## BeGePAs [I2₁2₁2₁], V(P)⁰, vs. pure elements, 64 atoms/cell
SOGGA results
remark: doubtful: it includes the strain energy of another functional's geometry
defect formation energy: 2.75 eV

## PbC₂N₂S₂ [C2/c], N(C)⁰, vs. pure elements, 28 atoms/cell
HSE06 hybrid DFT results
defect formation energy: 1.37 eV

## ordered AgSn₀.₅Si₀.₅Te₂ [Fmm2], Agᵢ⁰, vs. pure elements, 32 atoms/cell
SCAN+rVV10 results
remark: doubtful: it includes the strain energy of another functional's geometry
defect formation energy: 0.98 eV

## InGa2AlS6 [C2/c], neutral In interstitial, 40-atom cell, from the pure elements
vdW-DF results
remark: doubtful: it includes the strain energy of another functional's geometry
defect formation energy: 3.22 eV